trigonal NaLiSe2 in P3m1
functional: PBEsol
remark: doubtful: the gap is so narrow that the bands may be inverted
mean electron mass: 0.20 electron masses

2H delafossite CuInO2
functional: PBEsol
mean electron mass: 0.51 electron masses